Simulation summary

1. Sn2Sb2STe4 in C2/m: r²SCAN+rVV10 (remark: doubtful: the gap is so narrow that the bands may be crossed or inverted) calculated band gap 0.1 eV